reaction WCl3(g) → WCl2(g) + Cl(g) / ωB97M-V//ωB97X-D3(BJ) (remark: not checked against measurements; a ground state's spin is unsure) / dissociation energy at 0 K 4.46 eV
the gas-phase dissociation ScCl2(NEtMe) → ScCl2 + NEtMe / r²SCAN-D4//ωB97X-D3(BJ) (remark: not checked against measurements) / dissociation energy at 0 K 3.78 eV
gas-phase dissociation Rh(NH2)(chd) → Rh(NH2) + chd, chd: 1,3-cyclohexadiene / ωB97M-V//ωB97X-D3(BJ) (remark: not checked against measurements) / dissociation energy at 0 K 2.66 eV
gas-phase dissociation AlHEt2 → AlHEt + C2H5 / r²SCAN-D4//ωB97X-D3(BJ) (remark: not checked against measurements) / dissociation energy at 0 K 2.94 eV
reaction ZnHI(g) → ZnI(g) + H(g) / B2GP-PLYP-D3(BJ)//ωB97X-D3(BJ) (remark: not checked against measurements) / dissociation energy at 0 K 3.13 eV
gas-phase dissociation YH(vinyl)2 → YH(vinyl) + C2H3 / CCSD(T)//ωB97X-D3(BJ) (remark: not checked against measurements) / dissociation energy at 0 K 3.58 eV
reaction Sb(CF3)Cl2(g) → SbCl2(g) + CF3(g) / r²SCAN-D4//ωB97X-D3(BJ) (remark: not checked against measurements) / dissociation energy at 0 K 2.10 eV
gas-phase dissociation Ta(O)Me3 → Ta(O)Me2 + CH3 / r²SCAN-D4//ωB97X-D3(BJ) (remark: not checked against measurements) / dissociation energy at 0 K 3.33 eV